DFT results

r2SCANh predicts that KInP2S6 in Imm2 (remark: doubtful: it includes the strain energy of another functional's geometry) has an energy of mixing from InPS3 and KPS3 in the Immm structure of -3.479 meV/atom.